Within PET-OMat-S (machine-learned potential), Co8Pd (I4/mmm, no. 139) is found to have a lowest optical phonon at the zone centre (negative if imaginary) of 132.9 cm⁻¹. Within DFT (r2SCAN), GaInSb6Y4 (Cm, no. 8) is found to have a lowest optical phonon at the zone centre (negative if imaginary) of 26.62 cm⁻¹. Within hybrid DFT (HSE06), CaCoGe2Ru (I-4m2, no. 119) is found to have a lowest optical phonon at the zone centre (negative if imaginary) of 149.7 cm⁻¹. Within DFT (PBEsol), Tl2HSBr (P21/m) (+1% uniaxial strain along [100]) is found to have a lowest optical phonon at the zone centre (negative if imaginary) of 25.88 cm⁻¹, a mean electronic relative permittivity of 7.113 and a long-wavelength refractive index (mean over directions) of 2.667. FeV3 (Pm-3n, no. 223) (-1.5% biaxial strain in the (001) plane) was studied in DFT (PBEsol), where its lowest optical phonon at the zone centre (negative if imaginary) equals 180.6 cm⁻¹. O2Sr (Cmcm, no. 63) (-2% uniaxial strain along [100]) was studied in r²SCAN+D4, where its lowest optical phonon at the zone centre (negative if imaginary) equals 79.51 cm⁻¹, its mean electronic relative permittivity equals 2.682 and its long-wavelength refractive index (mean over directions) equals 1.638. Within DFT (PBEsol), Mn5W (C2/m, no. 12) is found to have a lowest optical phonon at the zone centre (negative if imaginary) of 135.5 cm⁻¹. SnTi3 (Pm-3m, no. 221) (+0.8% biaxial strain in the (001) plane) was studied in hybrid DFT (HSE06), where its lowest optical phonon at the zone centre (negative if imaginary) equals 115.7 cm⁻¹. ZnAl2B6 (P6/mmm) was studied in DFT (PBEsol), where its lowest optical phonon at the zone centre (negative if imaginary) equals 159.5 cm⁻¹, its resistivity from phonons at 300 K (in the basal plane) equals 4.580 μΩ cm, its resistivity from phonons at 300 K (along c) equals 2.643 μΩ cm, its electron-phonon coupling constant λ equals 0.290 and its electrons' mean free path at 300 K equals 36.20 nm. NbNi4 (I4/m, no. 87) was studied in PET-OMat-S (machine-learned potential), where its lowest optical phonon at the zone centre (negative if imaginary) equals 170.2 cm⁻¹. Within DFT (PBEsol), Ca4Zn (I4/m, no. 87) (on the lattice of Sr4Zn) is found to have a lowest optical phonon at the zone centre (negative if imaginary) of 62.96 cm⁻¹. Within PET-OMAD-S (machine-learned potential), MoTi3 (Cmcm, no. 63) is found to have a lowest optical phonon at the zone centre (negative if imaginary) of 66.14 cm⁻¹. Within PET-OMat-S (machine-learned potential), B19 AuTi (-3% biaxial strain in the (100) plane, other dimensions held) is found to have a lowest optical phonon at the zone centre (negative if imaginary) of 77.57 cm⁻¹. Cu2SbTe (P-6m2, no. 187) was studied in MACE-MPA-0 (machine-learned potential), where its lowest optical phonon at the zone centre (negative if imaginary) equals 54.08 cm⁻¹. NO5V (P4/nmm, no. 129) was studied in r²SCAN+D3(BJ), where its lowest optical phonon at the zone centre (negative if imaginary) equals -148.7 cm⁻¹. Cd4MgSeTe4 (Imm2, no. 44) was studied in DFT (r2SCAN), where its lowest optical phonon at the zone centre (negative if imaginary) equals 29.72 cm⁻¹, its mean lattice thermal conductivity at 300 K equals 3.868 W/(m K) and its mean lattice thermal conductivity at 300 K with a single isotope of each element equals 3.922 W/(m K).